Calculations on tetragonal O6Sc2Sr3 (No. 139) (biaxial ε_∥ = +1.2%, (001) plane) with r2SCAN yield a unit-cell parameter a of 4.105 Å, a c of 19.91 Å, a ρ_calc of 4.442 g/cm³, a mean nearest-neighbor separation of 2.140 Å, a smallest first-neighbour distance of strontium of 2.404 Å and a longest Sr–neighbour distance in the first coordination sphere of 2.637 Å.
With PBEsol+SOC, we obtain for orthorhombic Au4Ba2GaIn2Zn (No. 21) a DOS near E_F (about ±0.2 eV) of 0.545 states/eV per atom.
With r²SCAN+SOC, we obtain for tetragonal AgCu4 (No. 87) (remark: doubtful: it includes the strain energy of another functional's geometry) a formation energy from the elements of 0.08 eV atom⁻¹.
Calculations on hexagonal AlC2Hf4Si (No. 187) (lattice fixed to that of Ti4AlSiC2) with LDA yield a DOS near E_F (about ±0.2 eV) of 0.333 states/eV per atom.
With LDA, we obtain for c-zirconium(IV) nitride (biaxial ε_∥ = -2%, (001) plane) a calculated VBM–CBM gap of 0.52 eV. When unstrained Zr3N4 (cubic Th3P4 type, I-43d) is measured, the band gap is 1.6 eV (direct; spectroscopy combined with theory, soft X-ray spectroscopy).
Calculations on FePtNi (I4mm) with r2SCAN yield a polycrystalline longitudinal sound velocity of 4.845 km s⁻¹, a shear sound speed (polycrystalline) of 2.367 km s⁻¹ and a θ_D from the mean sound velocity of 338.5 K.
With r2SCAN, we obtain for Zr2InAl (P4/mmm) a minimum optical phonon frequency ω_min at the Γ point (imaginary modes negative) of 102.2 1/cm.
With PBEsol, we obtain for tetragonal AsW (No. 129) a DOS near E_F (about ±0.2 eV) of 0.450 states/eV per atom, an avg. Fermi velocity v_F of 6.090 10⁵ m/s, a G_VRH of 111.1 GPa, a Hill Young's modulus E_H of 282.1 GPa, an elastic stiffness constant C11 of 381.5 GPa and an elastic stiffness constant C12 of 166.4 GPa.